Computed values

rev-vdW-DF2 gives an Ag(111) substrate with a pseudomorphic Fe coating (remark: the same calculation in r2SCAN+rVV10 missed its lab check on wetting) an energy per atom to add monolayer 1 from the unstrained bulk metal (negative if it wets) of 1.39 eV, an energy per atom to add monolayer 2 from the unstrained bulk metal of 0.02 eV, an energy per atom to add monolayer 3 from the unstrained bulk metal of 0.54 eV, a change in surface energy from the first monolayer, against the bulk metal of 3.04 J/m², a binding energy per atom of the first monolayer against free atoms (positive if bound) of 3.65 eV and an energy per atom to bury the first monolayer under the substrate's top layer of -0.42 eV.